Calculated properties

Compound  Symmetry  Functional  Remark  Result
Ca2TaIr4Ge3  P-4m2, #115  DFT (r2SCAN)  metallic, and in good metals electrons carry most of the heat  Pugh's ratio B/G 2.75; vl 4.40 km/s; shear sound velocity 2.18 km/s; mean sound velocity vm 2.44 km/s; Debye temperature θD 276 K; κL,min 0.70 W m-1 K-1
Ir2S3  Pbcn, #60  DFT (r2SCAN)  -  elastic stiffness constant C11 348 GPa; elastic stiffness constant C12 104 GPa; elastic stiffness constant C13 96.9 GPa; elastic stiffness constant C22 335 GPa; elastic stiffness constant C23 151 GPa; elastic stiffness constant C33 330 GPa
C16H21AlClN  P-1  hybrid DFT (HSE06)  -  calculated minimum vertical gap between the valence and conduction bands 5.25 eV; calculated band gap with SOC 5.13 eV
FeNi4Zn  C2/m, #12  DFT (r2SCAN)  -  ΔEf -0.07 eV/atom